According to GGA-PBEsol, Zn6SeTe5 (C2) has a smallest interatomic separation of 2.464 Å. At the GGA-PBE level, ordered GeS0.5Te0.5 (Cm) shows a smallest interatomic separation of 2.499 Å. At the GGA-PBEsol level, TaWMo3 (Cm) shows a smallest interatomic separation of 2.694 Å. At the GGA-PBEsol level, IrPtSi2 (P2_1/m) shows a smallest interatomic separation of 2.391 Å. At the GGA-PBE level, TiNbAl6 (C2/m) shows a smallest interatomic separation of 2.705 Å. At the GGA-PBEsol level, MoRuGe2 (P2_1) shows a smallest interatomic separation of 2.426 Å. At the GGA-PBE level, PdPb2Sn2 (P2/c) shows a smallest interatomic separation of 2.797 Å. At the GGA-PBE level, ZrTiN2 (C2/m) shows a smallest interatomic separation of 2.128 Å. According to GGA-PBEsol, Tl2BiSbSe4 (C2/m) has a smallest interatomic separation of 2.883 Å. According to GGA-PBEsol, TiMoGeSi3 (C2) has a smallest interatomic separation of 2.496 Å. At the DFT-LDA level, a (1 1 0)-oriented surface of cubic potassium antimonide (film 17.4 angstroms in thickness) (remark: doubtful: the cells may differ in a second way, such as a distortion that only some of them made, so their differences needn't come from the stated change) shows a smallest interatomic separation of 3.345 Å. At the GGA-PBE level, tungsten diphosphide (WP2) (C2/m) shows a smallest interatomic separation of 2.203 Å. At the DFT-LDA level, Si2GeN4 (P21/m) shows a smallest interatomic separation of 1.720 Å. At the GGA-PBEsol level, MgHfTiO5 (C2/m) shows a smallest interatomic separation of 1.844 Å. At the GGA-PBE level, R-niobium(V) oxide shows a smallest interatomic separation of 1.782 Å. At the GGA-PBE level, Hf2S3O (P21) shows a smallest interatomic separation of 2.102 Å. According to GGA-PBEsol, TaMoGe2Si2 (C2/m) has a smallest interatomic separation of 2.679 Å. At the GGA-PBEsol level, CsGaSe3 (P2_1/c) shows a smallest interatomic separation of 2.382 Å. At the GGA-PBE level, Si4C3Ge (Cm) shows a smallest interatomic separation of 1.903 Å. At the GGA-PBEsol level, titanium dioxide(B) (C2/m) shows a smallest interatomic separation of 1.769 Å. According to GGA-PBE, ordered Hf0.5Zr0.5N (C2/m) has a smallest interatomic separation of 2.257 Å. At the GGA-PBE level, CoPtGeSi (P2_1) shows a smallest interatomic separation of 2.367 Å. At the GGA-PBEsol level, Co3Se4 (C2/m) shows a smallest interatomic separation of 2.314 Å. According to GGA-PBEsol, KO4Br (I41/a) (remark: doubtful) has a smallest interatomic separation of 1.654 Å. According to GGA-PBEsol, CoCuTe4 (P2_1/c) has a smallest interatomic separation of 2.526 Å. According to GGA-PBEsol, MgSnO2 (P2_1/m) has a smallest interatomic separation of 1.994 Å. According to GGA-PBE, ordered Ga1.5Al0.5S3 (Cm) has a smallest interatomic separation of 2.295 Å. At the GGA-PBEsol level, a (11-20)-oriented surface of ordered In0.5Ga0.5Te (R-3m) (film 6.4 angstroms in thickness) (remark: doubtful) shows a smallest interatomic separation of 2.601 Å. According to GGA-PBEsol, cadmium metastannate (CdSnO3) (C2/m) has a smallest interatomic separation of 1.996 Å. At the GGA-PBE level, TiTaSi4 (C2/m) shows a smallest interatomic separation of 2.381 Å. At the GGA-PBEsol level, yttrium niobate (YNbO4) (P2/c) shows a smallest interatomic separation of 1.858 Å. According to GGA-PBEsol, ordered Sc0.8Ga0.2N (C2/m) has a smallest interatomic separation of 2.174 Å.